1. M'-type thulium tantalate: r²SCAN shifted to the HSE06 gap refractive index at long wavelengths 2.04, electronic permittivity 4.17, refractive index at 589 nm 2.08, birefringence at long wavelengths 0.106, birefringence at 589 nm 0.114, Abbe number 44
2. orthorhombic SrZrTe4 (Cmcm): r²SCAN+rVV10 volume 33 Å³/atom